Task: estimate the binary-encounter-Bethe (BEB) theory on G0W0 levels//ωB97X-D3(BJ) result for gaseous InMe2(dmp) (name: (3-dimethylaminopropyl)dimethylindium (DADI)) (remark: not checked against measurements).
Answer: electron energy at the peak of the ionization cross section 72 eV

Q: What does r²SCAN give for the aluminum recoil atom in AlF3 (α-AlF3, 6 F neighbours, 176-atom supercell at 0 K, PKA direction ≈3° from [11-20], 38° from the closest bond direction, impact parameter 0.2 Å with the Al atom 4.8 Å ahead, single trajectory at E_PKA = 61.6 eV) (remark: not checked against measurements)?
A: The potential energy over the perfect crystal's (at the trajectory's highest frame) is 41.34 eV.

Task: estimate the optB88-vdW//rev-vdW-DF2 result for the reaction WF6* → WF5* + F* on Si-terminated tetragonal WSi2(112) precovered with 14.5 F per nm² (1.24 nm² cell) (remark: the same calculation in rev-vdW-DF2 missed its lab check on clean surfaces' barriers; the barrier may be too high, as the path starts above the reactants' lowest state; the surface itself rearranges; counts from the reactant's rearranged layer; the top may be too high, as its layer is in a higher form than the reactant's; may include a further rebuilding of the surface; no saddle, and the path may rise further).
Answer: energy of the proposed path's top relative to the gas-phase reactant 0.75 eV

Q: What does HSE give for Mn replacing Ga next to Si replacing Ga in GaN (charge +1, spin 2, about Cs symmetry, nucleus: N with 1 Mn at 1.94 Å and 3 Ga at 1.95 to 1.98 Å, 1.94 Å from the atom with the most spin)?
A: The net p spin on the atom (in its PAW sphere) is -0.058 electrons.

Task: estimate the PBEsol on HSE06 geometries result for Lu replacing Hf next to Si replacing Hf in monoclinic HfO2 in P2_1/c (charge 0, spin 1/2, about C1 symmetry, nucleus: Hf with 7 O at 2.02 to 2.27 Å, 2.12 Å from the atom with the most spin) (remark: a lower, rearranged state exists; the isotropic part lacks core polarization).
Answer: isotropic ¹⁷⁷Hf hyperfine coupling a -15.1 MHz and axial ¹⁷⁷Hf hyperfine coupling b (A∥ = a + 2b) 0.63 MHz

Task: estimate the HISS result for Ga replacing In next to a missing In atom in cubic In2O3 (In sites: CN = 6 to O, d_avg = 2.19 Å, and CN = 6 to O, d_avg = 2.19 Å, M = 1 μB (q = 0), 0 μB (q = -1)) (remark: the host also self-traps holes; such values missed their lab check).
Answer: emission width at 0 K (hole capture at charge -1) 0.55 eV

Q: What does LC-ωPBE-D3(BJ)/SMD//B3LYP-D4 give for the hydrolysis of the Si-Si bond in Si(SiH3)(OH)2-SiH3 (a cluster model of silicon) in aqueous solution (microsolvated by 2 additional waters, in pure water, direct adduct-free channel) (remark: this method missed its lab check)?
A: The Gibbs energy of the reactant complex relative to the separated reactants (25 °C) is 11.6 kJ/mol, the Gibbs energy of the first transition state relative to the separated reactants (Si-O forms and Si-Si breaks, 25 °C) is 111.3 kJ/mol, the Gibbs energy of the intermediate relative to the separated reactants (with the bond broken and a new group on the center, 25 °C) is 100.8 kJ/mol, the Gibbs energy of the second transition state relative to the separated reactants (H transfer, 25 °C) is 102.2 kJ/mol and the Gibbs energy of the product complex relative to the separated reactants (25 °C) is -84.0 kJ/mol.

Q: What does r2SCAN+rVV10 give for the removal of one surface atom as SiF2(g) on Si(111), with one F on each top Si atom, after adsorbing 3.5 F per nm² (1.15 nm² cell) (remark: not checked against measurements; a rebuilt layer, which a real surface needn't reach; an upper bound)?
A: The removal energy (at the easiest site found, with any ligands taken from the surface) is 2.36 eV.

Q: What does a mean-field microkinetic model on RPBE//rev-vdW-DF2 (worse than guessing on published processes) give for thermal ALD of Rh on Rh(100) from [RhCl(PF3)2]2, then NH3 (doses: 10 Pa for 2 s then 100 Pa for 10 s, with 5 s purges) (remark: this model missed its lab check; depends on steps whose barriers are unknown; saturation is unsure, as dense layers rebuild the surface; unlimited, CVD-like growth from an endless supply of gas)?
A: The net Rh growth per cycle (400 °C) is 12 atoms/nm².

Q: What does r2SCAN-D4/SMD//B3LYP-D4 give for the cleavage of the In–O bond by aqueous HF2⁻ in the In(OH)F(H2O)-OIn(OH)2(H2O) cluster model of In2O3 (3 additional explicit waters, etchant concentration 1 mol/L, via initial coordination of the entering group to the metal) (remark: this method missed its lab check; includes the metal's uptake of water; the metal may hold too few waters; forms with a further bridge, which can be much lower, were left out)?
A: The Gibbs energy of the first transition state relative to the separated reactants (In-F forms, 25 °C) is -59.1 kJ/mol, the Gibbs energy of the first intermediate relative to the separated reactants (with the bond whole and a new group other than water on the metal, 25 °C) is -100.9 kJ/mol, the Gibbs energy of the second transition state relative to the separated reactants (In-F forms, 25 °C) is -58.8 kJ/mol, the Gibbs energy of the second intermediate relative to the separated reactants (with the bond whole and a new group other than water on the metal, 25 °C) is -103.6 kJ/mol and the Gibbs energy of the third transition state relative to the separated reactants (In-O breaks, 25 °C) is -61.7 kJ/mol.

Task: estimate the LAK on r2SCAN geometries result for an O atom (bonded to 1 In and 2 Zn at 1.94 to 2.15 Å) in amorphous indium gallium zinc oxide with an atomic ratio of In:Ga:Zn = 5:1:6 (melt-quench model no. 7, without defects) (remark: such values missed their lab check; a learned potential made the glass).
Answer: quadrupole coupling C_Q of ¹⁷O -3.16 MHz

Q: What does HSE give for interstitial O near the interface of SiO2 on Si0.75Ge0.25(001) strained to Si (1.9 Å into the amorphous SiO2 from interface 1, bonded to 1 Ge + 2 Si at charge +1, bonded to 2 Si at charge -2) (remark: one site in one model)?
A: The net spin moment (charge state 0) is 0.00 μB, the length of the O atom's shortest bond, to Si (charge state 0) is 1.614 Å and the intrinsic atomic orbital (IAO) charge of the O atom (charge state 0) is -0.93 e.

Task: estimate the r2SCAN on HSE06 geometries result for F replacing O next to Ti replacing Ga in β-Ga2O3 (charge +1, spin 1/2, on the O site with 3 Ga at a mean 1.91 Å and the Ga site with 6 O at a mean 2.00 Å, about C1 symmetry, nucleus: F with 1 Ga at 1.93 Å and 1 Ti at 2.14 Å, part of the defect, 2.14 Å from the atom with the most spin) (remark: in a test radical the isotropic part was over 25% off the all-electron value).
Answer: isotropic ¹⁹F hyperfine coupling a 12.4 MHz and axial ¹⁹F hyperfine coupling b (A∥ = a + 2b) 11.8 MHz

Task: estimate the r²SCAN result for an O atom (bonded to 1 Ga and 3 Zn; 3.42 Å from the defect) at an O vacancy (charge 0; the missing O was bonded to 1 Ga and 2 Zn; nearest metals Ga at 1.5 Å, Zn at 1.5 Å, Zn at 2.1 Å, Ga at 3.2 Å and Zn at 3.4 Å) in amorphous oxide of Ga and Zn in the atomic ratio 1:2 (remark: not checked against measurements; a learned potential made the glass; with the core hole its sign may differ).
Answer: initial-state O 1s binding-energy shift (relative to its element's mean in the defect-free film) 0.15 eV and initial-state O 1s binding-energy shift (relative to the same atom without the defect) 0.15 eV

Q: What does rev-vdW-DF2//r2SCAN+rVV10 give for the reaction SiHCl2* → SiHCl* + Cl* (decomposition of an adsorbed fragment; the group's Cl moves to a surface Ge atom that is three or more bonds from its site, and its Si atom bonds to a surface Ge atom that is two bonds from its site) at the two atoms of one dimer (Ge-SiHCl2 and Ge-H) on otherwise clean Si(001)-(2×1) with a Ge top layer (slab model with a 2.36 nm² lateral cell) (remark: not checked against measurements; the reference surface relaxed to a lower form)?
A: The reaction energy is 0.44 eV and the reaction energy (to the product, at the best site found) is 0.09 eV.

Q: What does GGA-PBEsol give for polar orthorhombic (Pca21) ZrO2 with Ti on 12.5% of the cation sites (uniform cation-plane-crossing switching path through Pbcm (oxygen crosses), (111) film, ε_biax = +2%, one quasirandom Zr28Ti4O64 cell) (remark: not checked against measurements; the polar phase is strongly distorted)?
A: The switching barrier is 135.8 meV per formula unit, the energy of the reversed state relative to the start, with the dopants left in place is 6.3 meV per formula unit and the spontaneous polarization (half the charge switched along c) is 82.2 μC/cm².